Calculated properties

hexagonal GaN, aluminum-vacancy pair (AlGa–VGa), charge -1, spin 1, about C1 symmetry, nucleus: Ga with 4 N at 1.92 to 1.95 Å, 1.93 Å from the atom with the most spin
functional: r2SCAN on HSE06 geometries
remark: the isotropic part lacks core polarization; in a test radical the isotropic part was over 25% off the all-electron value
gallium-69 contact hyperfine constant: -48.7 MHz
axial hyperfine coupling constant b of ⁶⁹Ga (with A∥ = a + 2b): 1.46 MHz